compound, case, functional, remark, "log₁₀(k_TST/s⁻¹) per bond (80 °C, [etchant] = 1 M)", "log₁₀(k_TST/s⁻¹) per bond (160 °C, [etchant] = 1 M)"
aqueous H₃O⁺-assisted acid hydrolysis of the Si-H bond in the Si model cluster Si(SiH₃)(OH)₂-H, "1 M etchant, +3 explicit H2O, direct reaction, no adduct formed", PBE0-D3(BJ)/SMD//B3LYP-D4, "this method missed its lab check; the change with temperature is unreliable; probably too high, as the hydronium must stay beside the bond", -4.2, -2.8